[r²SCAN-D4//ωB97X-D3(BJ)] the gas-phase dissociation Mo(NtBu)H → MoH + NtBu (remark: not checked against measurements): dissociation energy at 0 K = 3.94 eV
[r2SCAN] amorphous In-Ga oxide (In:Ga = 3:1), In atom (with a share of the trapped electrons; neighbours O at 2.10, 2.14, 2.19, 2.21 and 2.32 Å; nearest metal In at 3.00 Å; 2.23 Å from the defect) at an O vacancy (charge 0; the missing O was bonded to 3 In; nearest metals In at 1.8 Å, In at 2.2 Å, In at 2.3 Å, In at 2.8 Å and Ga at 3.8 Å) (remark: not checked against measurements; a learned potential made the glass; with the core hole its sign may differ): In 1s binding energy shift without final-state effects, relative to the In average in the defect-free film = 0.27 eV, ΔEB(In 1s, initial state) with respect to the same site in the defect-free cell = 0.40 eV
[rev-vdW-DF2] CH3C(CH)CHC(CH2)CH2 on Ru(10-15): closest C(ads)–Ru(surf) contact = 2.08 Å, longest C-C bond length in the adsorbate = 1.50 Å
[HSE06 on r²SCAN+rVV10 geometries] tetragonal P42/nmc ZrO2 with Bi substituting 12.5% of the cation sites and charge-compensating vacancies on 3.12% of the O sites, zero stress, one Zr28Bi4O62 special quasirandom structure (SQS) (remark: not checked against measurements): theoretical Eg (counting any defect levels) = 4.37 eV
[r²SCAN+rVV10] Ru/Nb(100) (single adatom) (remark: this method missed its lab check on barriers; the program warned about an electronic state): adatom migration barrier for hopping in the most favourable direction = 1.442 eV
[RPBE//rev-vdW-DF2] reaction Ni(iPr-dad)2* → Ni(iPr-dad)* + iPr-dad* on Ni-terminated δ-Ni2Si(100) (axes b < a < c), iPr-dad: 1,4-diisopropyl-1,4-diazabutadiene: apparent activation energy relative to the gas-phase reactant = 1.57 eV
[harmonic transition-state theory on RPBE//rev-vdW-DF2] dissociation of adsorbed SiN into adsorbed N and Si on Al/Ni-terminated NiAl(110): base-10 logarithm of the forward reaction rate constant in s⁻¹ at 200 °C = 2.1, base-10 logarithm of the forward reaction rate constant in s⁻¹ at 300 °C = 4.1, base-10 logarithm of the forward reaction rate constant in s⁻¹ at 400 °C = 5.4, log10 of the reverse reaction rate per site in s⁻¹ at unit coverages and 300 °C = 7.9
[RPBE//rev-vdW-DF2] Zr(MeCp) adsorbed on Si-terminated ZrSi2(021) (axes c < a < b) (remark: the same calculation in rev-vdW-DF2 missed its lab check): formation energy relative to Zr(s), CH4(g) and H2(g) = 4.67 eV